Simulation summary

r2SCAN+rVV10 predicts that $\mathrm{C_{N}}$ (next to 1 Al and 3 Ga) in ordered Ga$_{0.5}$Al$_{0.5}$N [No. 160] (1 in 16) has a substitution energy of 4.08 eV.